Task: estimate the DD-PBE0 result for H interstitial in amorphous In-Si-O (In:Si = 5:1) (mean of the values at the individual sites) (remark: a learned potential made the glass; not checked against measurements; some of its traps are shallow in r2SCAN, and may ionise in a larger cell).
Answer: energy as a hydroxyl beside two trapped electrons less that as a hydride (charge -1) -0.71 eV